Simulation summary

Compound & Space group & Case & Theory & Result \\
\hline
orthorhombic ordered Sn$_{0.25}$Ge$_{0.25}$Si$_{0.5}$ & Pna2$_1$, orthorhombic & (001)-oriented surface & r2SCAN & E$_{surf}$ 1.16 J/m2 \\
trigonal CaGa$_4$As$_4$ & P$\bar{3}$m1, trigonal & - & r2SCAN & E$_f$ -0.60 eV atom⁻¹ \\
Mg3Zr4N7 & I4/mmm & wavelength: 1064, thickness: 10 & PBEsol, from the optical spectrum & free-carrier plasma frequency ω$_p$ 3.72 eV \\
Se2S & P2/c & temperature: 600, bands: hse06, carriers: holes, doping: 19 & r2SCAN's bands fitted to HSE06's (with spin-orbit coupling) & HSE06+SOC band gap of the bands used 1.66 eV \\
tetragonal La$_2$Th$_3$O$_9$ & I$\bar{4}$m2, tetragonal & - & HSE06 & static relative permittivity 19.6 \\
orthorhombic YPtRh$_2$O$_6$ & Cmmm, orthorhombic & - & r2SCAN & cell volume per atom 11.7 A^3/atom \\
tetragonal Li$_5$Sc$_4$ZrIr$_4$AlSn$_5$ & I$\bar{4}$, tetragonal & - & r2SCANh & calculated fundamental gap including spin–orbit effects 1.05 eV; mass per unit volume 8.27 g cm⁻³; energy relative to competing phases 37 meV per atom \\
FeCoP2 & P21/m & - & r2SCAN & cell volume per atom 11.2 A^3/atom \\
Ga4GeSiTe2 & I-42m & - & r2SCAN+rVV10 & bulk modulus 58 GPa \\
hexagonal Y$_2$Tc$_3$Rh & P6$_3$/mmc, hexagonal & (10$\bar{1}$0)-oriented surface & PBEsol & E$_{surf}$ 2.15 J/m2 \\
cubic LiMgAgSi & F$\bar{4}$3m, cubic & (110)-oriented surface & r2SCAN+rVV10 & E$_{surf}$ 0.81 J/m2 \\
triclinic Cs$_3$CuO$_3$ & P$\bar{1}$, triclinic & temperature: 300 & Boltzmann equation in r2SCAN+U & r2SCAN+U direction-averaged lattice thermal conductivity κ$_L$ at 300 K 0.81 W/(m·K); lattice thermal conductivity along the least conductive direction at 300 K (BTE, r2SCAN+U) 0.49 W/(m·K); ratio of κ$_{ph}$ along the most conductive direction to that along the least conductive (300 K, Boltzmann equation, r²SCAN+U) 2.28; mean relative phonon linewidth at 300 K (BTE, r2SCAN+U) 5.00 %; relative contribution of phonon coherences to the lattice thermal conductivity at 300 K (BTE, r2SCAN+U) 24.00 % \\
cubic LiMg$_8$Cu$_8$Sn$_4$Ge$_4$ & F$\bar{4}$3m, cubic & - & r2SCAN+rVV10, from the optical spectrum & free-carrier plasma frequency ω$_p$ 5.95 eV \\
CsNi3ScHf2Te6 & P31m & - & HSE06 & calculated E$_g$^dir 1.57 eV; calculated fundamental gap including spin–orbit effects 0.88 eV \\
ZnIn3AsSe4 & R3m & - & r2SCAN+rVV10 & E$_f$ -0.64 eV atom⁻¹ \\
Heusler Ru$_2$TaAl & Fm$\bar{3}$m, cubic & (331)-oriented surface & r2SCAN & E$_{surf}$ 3.26 J/m2 \\